{"compound": "Si0.5Ge0.5(100)-(2×1), with one H on each dimer atom", "system": "C atom (in C12H15Ru; bonded to H and 2 C; one of 3 alike) of reacted (benzene)(1,3-cyclohexadiene)ruthenium (turned into C12H15Ru (with H from the slab, on Si)), coverage 0.82 per nm²", "method": "r²SCAN on r²SCAN+rVV10 geometries", "remark": "one random arrangement of the alloy; other products may be lower; less sure, as electrons probably drifted into a level that the hole pulls down", "Bader charge of C with the core hole (hole charge included) [e]": -1.23, "Bader electron gain ΔN of the adsorbate in response to core ionization (overestimates the transferred charge)": 0.29}
{"compound": "silanol-terminated SiO2 (α-cristobalite, (101) face) with 4.9 single ≡Si–OH sites per nm²", "system": "C atom (in CF2O; bonded to 2 F and O, and to O of the surface) of reacted COF2 (turned into CHF2O2 (with OH from the slab, on Si)), coverage = 0.61/nm2", "method": "r²SCAN on r²SCAN+rVV10 geometries", "remark": "other products may be lower", "ground-state Bader charge of C [e]": 2.46, "Bader charge of C with the core hole (hole charge included) [e]": 1.25, "Bader electron gain ΔN of the adsorbate in response to core ionization (overestimates the transferred charge)": 0.74}
{"compound": "clean α-Al2O3(0001) slab", "system": "C atom (in CH3; bonded to 3 H, and to Al of the surface) of reacted SiHMe3 (split into C2H7Si (on Al and O) and CH3 (on Al)), coverage = 0.73/nm2", "method": "r²SCAN on r²SCAN+rVV10 geometries", "remark": "other products may be lower", "ground-state Bader charge of C [e]": -0.69, "Bader charge of C with the core hole (hole charge included) [e]": -1.35, "Bader electron gain ΔN of the adsorbate in response to core ionization (overestimates the transferred charge)": 0.16}
{"compound": "gaseous tetrakis(ethylmethylamido)zirconium (Zr(NEtMe)4)", "system": "C atom (bonded to 3 H and N; one of 4 alike), free molecule", "method": "r²SCAN on r²SCAN+rVV10 geometries", "ground-state Bader charge of C [e]": 0.39, "Bader charge of C with the core hole (hole charge included) [e]": -0.72, "spread of initial-state C 1s binding-energy shifts over like sites (maximum minus minimum) [eV]": 0.17}
{"compound": "hydroxylated (-111) face of monoclinic-phase HfO2 bearing 2.3 terminal and 2.3 bridging OH groups per square nanometer", "system": "C atom (in C9H17HfN2O3; bonded to 3 H and N; one of 3 alike) of the adsorbed product of the step O-Hf(C5H5)(NMe2)2* + O3 → O-Hf(C5H5)(NMe2)(NMeCH2-OOOH)* (earlier: HfCp(NMe2)3 binds at O-H and loses NMe2 as HNMe2), coverage = 0.76/nm2", "method": "r²SCAN on r²SCAN+rVV10 geometries", "remark": "the product may have lower forms", "ground-state Bader charge of C [e]": 0.34, "Bader charge of C with the core hole (hole charge included) [e]": -0.77, "Bader electron gain ΔN of the adsorbate in response to core ionization (overestimates the transferred charge)": 0.15, "spread of initial-state C 1s binding-energy shifts over like sites (maximum minus minimum) [eV]": 0.33}
{"compound": "p(2×2)-O/Ir(111) (0.25 ML, fcc hollow)", "system": "C atom (in C2H5; bonded to 3 H and C; one of 2 alike) of reacted GaEt3 (split into C2H5Ga (on Ir and O), C2H5 (on O) and C2H5 (on Ir)), coverage = 0.98/nm2", "method": "r²SCAN on r²SCAN+rVV10 geometries", "remark": "other products may be lower", "ground-state Bader charge of C [e]": -0.01, "Bader charge of C with the core hole (hole charge included) [e]": -1.12, "Bader electron gain ΔN of the adsorbate in response to core ionization (overestimates the transferred charge)": 0.57, "spread of initial-state C 1s binding-energy shifts over like sites (maximum minus minimum) [eV]": 0.17}
{"compound": "adsorbate-free Ru (0001) facet", "system": "C atom (bonded to 3 H and N; one of 8 alike) of intact adsorbed Ta(NMe2)5, coverage = 0.99/nm2", "method": "r²SCAN on r²SCAN+rVV10 geometries", "remark": "at best metastable, as a reacted form is lower", "ground-state Bader charge of C [e]": 0.32, "Bader charge of C with the core hole (hole charge included) [e]": -0.80, "Bader electron gain ΔN of the adsorbate in response to core ionization (overestimates the transferred charge)": 0.66, "spread of initial-state C 1s binding-energy shifts over like sites (maximum minus minimum) [eV]": 0.44}
{"compound": "CuAu-type In0.5Ga0.5As", "system": "(C_As + H_i) complex, In and Ga in alternate (001) planes (the real alloy is mostly random), charge 0, atom: C with 1 H at 1.11 Å, 1 Ga at 2.00 Å and 2 In at 2.22 to 2.23 Å, part of the defect", "method": "r2SCAN", "ground-state Bader charge of C [e]": -0.90}
{"compound": "adsorbate-free Mo (110) facet", "system": "C atom (bonded to 3 H and Ga, and to Mo of the surface; one of 3 alike) of intact adsorbed GaMe3, coverage = 0.89/nm2", "method": "r²SCAN on r²SCAN+rVV10 geometries", "remark": "at best metastable, as a reacted form is lower", "ground-state Bader charge of C [e]": -0.46, "Bader charge of C with the core hole (hole charge included) [e]": -1.22, "Bader electron gain ΔN of the adsorbate in response to core ionization (overestimates the transferred charge)": 0.56, "spread of initial-state C 1s binding-energy shifts over like sites (maximum minus minimum) [eV]": 0.07}
{"compound": "a-InGaZnO4 (6.9 OH/nm²)", "system": "C atom (in C10H14InO4; bonded to H and 2 C; one of 2 alike) of the adsorbed product of the step O-H* + In(acac)3 → O-In(acac)2* + Hacac, coverage = 0.86/nm2", "method": "r²SCAN on r²SCAN+rVV10 geometries", "remark": "one small patch, and a learned potential made the glass; the surface is metastable, as it has a lower form; the product may have lower forms", "ground-state Bader charge of C [e]": -0.04, "Bader charge of C with the core hole (hole charge included) [e]": -1.29, "Bader electron gain ΔN of the adsorbate in response to core ionization (overestimates the transferred charge)": 0.13, "spread of initial-state C 1s binding-energy shifts over like sites (maximum minus minimum) [eV]": 0.21}
{"compound": "monoclinic ZrO2", "system": "(C_O + C_O) complex, charge -2, on the O site with 4 Zr at 2.15 to 2.27 Å and the O site with 3 Zr at 2.05 to 2.16 Å, atom: C with 1 C at 1.52 Å and 4 Zr at 2.13 to 2.29 Å, part of the defect", "method": "r2SCAN", "ground-state Bader charge of C [e]": -1.39}
{"compound": "TiN(111) with a mixed O/OH termination (O:OH = 2:1) filling all sites of the next N layer", "system": "C atom (bonded to 2 H, C and Al; one of 3 alike) of intact adsorbed AlEt3, coverage = 1.08/nm2", "method": "r²SCAN on r²SCAN+rVV10 geometries", "remark": "an idealized termination", "ground-state Bader charge of C [e]": -0.65}
{"compound": "Si(100)-(2×1), with one OH and one H on each dimer, and every OH on the same side of the row", "system": "C atom (in C5H8O2; bonded to 2 C and O) of reacted acetylacetone (enol) (inserted into a surface Si-Si bond), coverage 0.85 per nm²", "method": "r²SCAN on r²SCAN+rVV10 geometries", "remark": "other products may be lower", "ground-state Bader charge of C [e]": 0.27, "Bader charge of C with the core hole (hole charge included) [e]": -0.63, "Bader electron gain ΔN of the adsorbate in response to core ionization (overestimates the transferred charge)": 0.23}
{"compound": "(0001)-oriented β-Si3N4 with surface concentrations of 6.0 × 10¹⁴ NH2/cm² and 6.0 × 10¹⁴ NH/cm²", "system": "C atom (bonded to O and 2 C, and to N of the surface) of intact adsorbed hexafluoroacetylacetone (enol), coverage = 0.67/nm2", "method": "r²SCAN on r²SCAN+rVV10 geometries", "remark": "at best metastable, as a reacted form is lower", "ground-state Bader charge of C [e]": 0.91, "Bader charge of C with the core hole (hole charge included) [e]": -0.16, "Bader electron gain ΔN of the adsorbate in response to core ionization (overestimates the transferred charge)": 0.50}
{"compound": "adsorbate-free W (110) facet", "system": "C atom (bonded to 2 H and 2 C; C-C 1.52 Å; one of 3 alike) of intact adsorbed HexSH, coverage = 0.88/nm2", "method": "r²SCAN on r²SCAN+rVV10 geometries", "remark": "at best metastable, as a reacted form is lower", "ground-state Bader charge of C [e]": 0.05, "Bader charge of C with the core hole (hole charge included) [e]": -1.06, "Bader electron gain ΔN of the adsorbate in response to core ionization (overestimates the transferred charge)": 0.37, "spread of initial-state C 1s binding-energy shifts over like sites (maximum minus minimum) [eV]": 0.17}
{"compound": "4H-SiC", "system": "Ta_Si defect, 4H polytype, charge +1, on the Si site with 4 C at 1.88 to 1.89 Å, atom: C with 3 Si at 1.88 to 1.89 Å and 1 Ta at 2.02 Å, 2.0 Å from the defect", "method": "r2SCAN", "ground-state Bader charge of C [e]": -2.44, "Bader charge difference Δq of C (defective minus pristine crystal) [e]": 0.29}